DFT results

With DFT (r2SCAN), we obtain for the chromium nickel sulfide CrNi3S4 (P-43m, cubic) an atomic volume of 17 A^3/atom.